| Formula | Space group | System | Functional | Remark | Nuclear quadrupole coupling constant of ¹⁷O [MHz] | η |
|---|---|---|---|---|---|---|
| monoclinic HfO2 | P21/c | interstitial Rh, charge +2, spin 1/2, about Ci symmetry, nucleus: O with 4 Hf at 2.18 to 2.28 Å, 2.61 Å from the atom with the most spin, mean of 2 alike | hybrid DFT (HSE06) | the sign means little, as η is near 1 | -1.71 | 0.90 |